Crystal, Space group, System, Theory, Remark, Result
protolysis reaction RhF6(g) + CH3C(O)OH(g) → Rh(CH3C(O)O)F5(g) + HF(g), -, -, ωB97X-D3(BJ), -, "activation entropy at 298 K and 1 bar (from separated reactants, quartet path) -121.2 J/(mol K); zero-point contribution to the activation enthalpy (from separated reactants, quartet path) -8.9 kJ/mol"
"AlN(0001), with three F for every four top Al atoms", -, "surface Al atom (bonded to 3 N, and to N of the adsorbate; 1.9 Å below the adsorbate-free surface's top heavy atom) beside intact adsorbed aniline, coverage 1.00 per nm²", r2SCAN ΔSCF on r2SCAN+rVV10 geometries, "its lab check passed, but had no case like this; the slab has an unscreened polarization field; the slab's own field lowers the top's lines by roughly 0.55 eV against the substrate's; a bond of the surface opens", core-level Al 2p3/2 binding-energy shift (relative to the substrate's own line) 0.06 eV; initial-state part of the Al 2p3/2 shift (relative to the substrate's own line) -0.05 eV
Hf(NH3)Cp adsorbed on Hf/N-terminated HfN(100), -, -, r2SCAN+rVV10//rev-vdW-DF2, "the same calculation in rev-vdW-DF2 missed its lab check; some starts fell apart, so it may be short-lived", "formation energy (against Hf(s), CH4(g), NH3(g) and H2(g)) 4.86 eV"
a-Ga-Zn-O (cation ratio Ga:Zn = 5:1), -, "O atom (bonded to 3 Ga and 1 Zn at 1.88 to 2.07 Å), defect-free, melt-quenched sample 5", r2SCAN meta-GGA, such values missed their lab check; a learned potential made the glass, quadrupole coupling C_Q of ¹⁷O 2.31 MHz; field-gradient asymmetry η 0.53
a-In-Zn-O (cation ratio In:Zn = 2:1), -, "O atom (bonded to 3 In and 1 Zn; 2.78 Å from the defect) at an O vacancy (charge +2; the missing O was bonded to 3 In and 1 Zn; nearest metals In at 2.3 Å, Zn at 2.4 Å, In at 2.7 Å, In at 2.8 Å and In at 3.0 Å)", LAK on r2SCAN geometries, such values missed their lab check; a learned potential made the glass; includes a lasting rearrangement of the glass, quadrupole coupling C_Q of ¹⁷O 0.71 MHz
the aqueous cleavage of the Si-O bond of Si(OH)3-OC2H5 (a cluster model of deposited SiO2) by water, -, "3 further explicit waters, in pure water, associative path", ωB97M-V/SMD//B3LYP-D4, this method missed its lab check, electronic energy of the third intermediate relative to the separated reactants (adduct) -9.7 kJ/mol; electronic energy of the fourth transition state relative to the separated reactants (Si-O breaks) -8.1 kJ/mol; electronic energy of the product complex relative to the separated reactants -43.3 kJ/mol
pristine (110) surface of rutile TiO2, -, "ordered monolayer of the alcohol C4H10O (R-OH → RO* + H*, R = butyl, H* on a surface anion), molecular coverage 3.49 nm⁻², 2 per periodic cell", rev-vdW-DF2, "this kind of calculation missed its lab check; sensitive to the slab's thickness; protons moved, so the layer isn't quite the equation's product", "monolayer thickness (from the uncoated surface's top atom to the molecules', not counting H) 3.5 Å"
amorphous In-Ga-Zn oxide (In:Ga:Zn = 2:1:2), -, "O atom (bonded to 3 In and 1 Zn at 1.96 to 2.19 Å), defect-free, quenched sample 6", r2SCAN meta-GGA, such values missed their lab check; a learned potential made the glass, quadrupole coupling C_Q of ¹⁷O 1.97 MHz; field-gradient asymmetry η 0.74
AlSb, F-43m, "recoiling Al atom, bonded to 4 Sb, 144-atom cell at 0 K, kicked about 3° off [111], 3° from pointing at a bonded neighbour, on a line that passes 0.1 Å from the Sb atom 2.7 Å ahead", r2SCAN molecular dynamics, not checked against measurements, energy stored in the relaxed damage (after a recoil of 13.1 eV) 4.65 eV; energy stored in the relaxed damage (after a recoil of 14.3 eV) 4.65 eV
amorphous InGaZnO4 with 6.9 OH per nm², -, "C atom (bonded to 3 H and N; one of 10 alike) of intact adsorbed Ta(NMe2)5, coverage 0.86 per nm²", r2SCAN ΔSCF on r2SCAN+rVV10 geometries, "not checked against measurements; one small patch, and a learned potential made the glass; the surface is metastable, as it has a lower form; at best metastable, as a reacted form is lower", core-level C 1s binding-energy shift (relative to C bonded to 3 H and N in gaseous Ta(NMe2)5) -0.77 eV; initial-state part of the C 1s shift (relative to C bonded to 3 H and N in gaseous Ta(NMe2)5) 0.42 eV
the gas-phase dissociation SeMe(OtBu) → SeMe + OtBu, -, -, ωB97M-V//ωB97X-D3(BJ), not checked against measurements, bond dissociation energy at 0 K 2.26 eV
"an uncharged 180° domain wall in an NbOI2-type monolayer of NbOFCl (Cl and F on alternate bridges, with the metals paired across Cl)", -, "started within a pair of chains, two walls per 4 cells", r2SCAN+rVV10, "not checked against measurements; the wall may be at a saddle, and functionals differ widely", wall energy (negative if stripes are preferred) -1.07 meV/Å; wall width (from the steepest gradient between rows) 2.8 Å; peak polar displacement between the walls as a share of the uniform layer's 1.02
"free-standing ZrO2 slab (parent phase: polar orthorhombic Pca21, orientation: (110), cation layers: 8)", -, "polar axis ∥ c, 1 (3 O → 2 N)/37 Å² per face", HSE06 on r2SCAN+rVV10 geometries, not checked against measurements; the k-mesh can miss a band edge, electron affinity (mean of both faces) 1.11 eV
AlAs, F-43m, "under a constant hydrostatic pressure of 8 GPa, in shear on (111) along [11-2], other stresses relaxed, stress and strain counted from the hydrostatic state", r2SCAN meta-GGA, -, strain normal to the plane (at 21% shear strain) -0.5 %; strain normal to the plane (at 24.5% shear strain) -0.8 %; strain normal to the plane (at 28% shear strain) -1.2 %; strain normal to the plane (at 31.5% shear strain) -1.5 %; strain normal to the plane (at 35% shear strain) -1.9 %; strain normal to the plane (at 38.5% shear strain) -2.4 %
α-aluminum(III) oxide, #167, "interstitial iridium, charge -2, spin 1/2, about C1 symmetry, nucleus: Al with 5 O at 1.80 to 2.20 Å, 2.29 Å from the atom with the most spin", HSE06 hybrid DFT, "a lower, rearranged state exists; the isotropic part lacks core polarization", principal ²⁷Al hyperfine value (smallest in size) 25.3 MHz; principal ²⁷Al hyperfine value (middle in size) 26.2 MHz; principal ²⁷Al hyperfine value (largest in size) 36.3 MHz
P21/c monoclinic HfO2 with cation-site La (12.5%) and anion-site F (6.25%), -, "zero stress, one Hf28La4O60F4 special quasirandom structure (SQS)", HSE06 hybrid DFT, not checked against measurements, shortest edge of the pseudocubic cell 5.221 Å; middle edge of the pseudocubic cell 5.239 Å; longest edge of the pseudocubic cell 5.391 Å
cuprite red copper oxide, -, "diffusion of interstitial palladium, path: the lowest for long-range travel, charge 0", GGA-PBEsol, a rival form or path lies close; not checked against measurements, lowest principal value of the saddle's elastic dipole less the ground state's orientation average (positive if it expands the crystal) -2.8 eV; middle principal value of the saddle's elastic dipole less the ground state's orientation average (positive if it expands the crystal) -1.9 eV; highest principal value of the saddle's elastic dipole less the ground state's orientation average (positive if it expands the crystal) 5.2 eV
H3O⁺ acid hydrolysis of the Si-H bond in Si(SiH3)2F-H in aqueous solution (Si cluster model), -, "plus 3 explicit H2O, etchant conc. 1 M, proceeding associatively", ωB97M-V/C-PCM//B3LYP-D4, "this method missed its lab check; no saddle was found, so a constrained structure stands in for it; probably too high, as the hydronium must stay beside the bond", "Gibbs energy of the first transition state relative to the separated reactants (Si-O forms, 25 °C) 92.3 kJ/mol"
"adsorbed Cu monomer on compressively strained Pt(111) (1.5%, biaxial)", -, -, r2SCAN+rVV10, the program warned about an electronic state, distance to the nearest Pt atom (at its lowest site) 2.47 Å; height above the clean surface's outermost atom (at its lowest site) 1.86 Å; Bader charge (at its lowest site) 0.40 e; magnitude of its Hirshfeld spin moment (at its lowest site) 0.00 μB; energy in the hcp hollow less that in the fcc hollow 0.063 eV
wurtzite gallium mononitride, -, "boron replacing gallium paired with iron replacing gallium, charge +1, spin 3, about C1 symmetry, nucleus: Ga with 4 N at 1.95 to 1.96 Å, 3.23 Å from the atom with the most spin", HSE06 hybrid DFT, a state with opposed spins is lower; not HSE06's ground state; the isotropic part lacks core polarization, principal ⁶⁹Ga hyperfine value (smallest in size) 4.40 MHz; principal ⁶⁹Ga hyperfine value (middle in size) 5.10 MHz; principal ⁶⁹Ga hyperfine value (largest in size) 7.28 MHz
the reaction Ru(CH3C(O)CHC(CH2)O)(acac)* → Ru(acac)* + CH3C(O)CHC(CH2)O* on Al/Ru-terminated RuAl(110), -, acac: acetylacetonate, optB88-vdW//rev-vdW-DF2, the same calculation in rev-vdW-DF2 missed its lab check; DFT didn't follow the whole path, activation barrier from the adsorbed reactant 1.27 eV
reaction intermediate for Ge–O bond cleavage by OH⁻ in the GeO2 cluster model Ge(OH)3-OGe(OH)3 in aqueous solution, -, "no further explicit waters, etchant at 1 mol/L, associative path; at this point: adduct", ωB97M-V/SMD//B3LYP-D4, -, Ge-O Wiberg bond order (bond to the leaving group) 0.52; intrinsic atomic orbital charge on the central Ge 1.71 e; intrinsic atomic orbital charge on the leaving O -0.98 e
the reaction HCOOH* → COOH* + H* on Ir(211) precovered with 1.6 (Cp) per nm², -, 1.82 nm² cell, RPBE//rev-vdW-DF2, any barrier to entering the layer is left out, energy of the transition state relative to the gas-phase reactant -0.12 eV
V_Al near the Al2O3/Al0.25Ga0.75N(0001) interface, -, "6.0 Å into Al0.25Ga0.75N from interface 1, Ga-face Al0.25Ga0.75N (0001) / Al2O3, 4-fold N coordination", r2SCAN meta-GGA, one site in one model; a metastable level in HSE06; the defect moves or rebonds away from this site; the same calculation in HSE06 missed its lab check, transition level above valence band of Al0.25Ga0.75N (+3/+2) 0.53 eV
H at an interstitial site near the interface between (1-100)-oriented 4H-SiC and its SiO2 overlayer, -, "distance to interface 1 = 1.7 Å, in a-SiO2, CN(O) = 1 at q = +1, CN(O) = 1 at q = -1", TASK, "one site in one model; its rebonding leaves an atom further out short of a bond; involves a charge that breaks a bond of the interface's own; the H stays a proton, with its electrons on the stack's own atoms; the same calculation in HSE06 missed its lab check", effective correlation energy U (charge 0) 1.16 eV
"SiH3SiHSiH3 adsorbate on RhSi(011) in the MnP structure type (axis setting b < a < c), Si-terminated and precovered with 8.8 Cl atoms per nm²", -, slab area 1.58 × 10⁻¹⁴ cm² per cell, r2SCAN+rVV10//rev-vdW-DF2, the same calculation in rev-vdW-DF2 missed its lab check on clean surfaces; an adsorbed state may be short-lived, formation energy (against SiH4(g) and H2(g)) -1.76 eV
electron-induced ion-pair dissociation of gaseous Cr(C6H6)(CO)3 into C6H6⁺ and Cr(CO)3⁻, -, -, r2SCAN-D4//ωB97X-D3(BJ), not checked against measurements; the double hybrid and the other functionals disagree; a ground state's spin is unsure, thermochemical threshold energy at 0 K 10.53 eV
ZrN(100)-supported Pd_4 cluster (bare support), -, "putative global minimum, unreacted with the surface", RPBE, the same calculation in r2SCAN+rVV10 missed its lab check; the program warned about an electronic state; a cluster changed between flat and heaped in this method; the flat form isn't level, binding energy per atom against isolated adatoms (positive if bound) 0.41 eV; energy to detach one atom as an isolated adatom 0.70 eV; binding energy per atom against free atoms (positive if bound) 2.77 eV; energy to split into adsorbed clusters of 2 and 2 atoms 0.73 eV
the reaction 2 Ti(N(CH3)2)2Cl2(g) + 4 SiH2I2(g) → TiSi2(s) + TiCl4(g) + 2 SiI4(g) + 4 CH3NCH2(g) + 6 H2(g), -, -, CCSD(T) with measured sublimation enthalpies and rev-vdW-DF2's formation energy of the solid, -, reaction enthalpy at 298 K 4.86 eV
W (wolfram), #229, "[01-1]-oriented step edge, as found on vicinal surfaces inclined toward (111), on the (211) face, no reconstruction, monolayer-high", GGA-PBEsol, "the same calculation in r2SCAN+rVV10 missed its lab check; not converged with the slab's thickness or the k-mesh; depends on the convention for the terraces' area, here their perpendicular projection", ratio of step energies (this one's per length to that of the step along [-111]) 1.33; step formation energy per length (extrapolated to an isolated step from terraces 6.4 to 14.6 Å wide) 99.0 meV/Å
amorphous indium gallium zinc oxide with an atomic ratio of In:Ga:Zn = 3:1:2, -, "O atom (bonded to 3 In and 1 Zn; 2.86 Å from the defect) at an O vacancy with one H 2.8 Å away (charge -1; as H on metal; the missing O was bonded to 1 In, 1 Ga and 2 Zn; the metals nearest to the vacant site are Ga at 1.5 Å, In at 1.8 Å, Zn at 2.7 Å, Zn at 2.9 Å and Zn at 3.0 Å)", r2SCAN meta-GGA, "not checked against measurements; a learned potential made the glass; it may ionize in a larger cell; metals trap two of the electrons, and in HSE06 such forms are almost never as stable as charge +1; without the cell's charged background, about 0.2 eV higher per unit of positive charge; with the core hole its sign may differ", initial-state O 1s binding-energy shift (relative to its element's mean in the defect-free film) -0.24 eV; initial-state O 1s binding-energy shift (relative to the same atom without the defect) -0.20 eV
cubic diamond (carbon), -, "nitrogen substitutional paired with a nitrogen substitutional, charge +1, D3d symmetry, atom: one of the defect's two N, with 3 C as neighbours", r2SCAN meta-GGA, -, "single-atom (Einstein) wavenumber (stiffest axis, with all other atoms held) 929 cm-1; single-atom (Einstein) wavenumber (middle axis, with all other atoms held) 926 cm-1; single-atom (Einstein) wavenumber (softest axis, with all other atoms held) 769 cm-1"